Sn₂ZnSr (space group No. 11) | GGA-PBEsol | elastic Debye temperature θ_D: 221.2 K
Cr₂Ti₃HfSi₄ (space group No. 38) | SevenNet-0 (machine-learned potential) | elastic Debye temperature θ_D: 422.5 K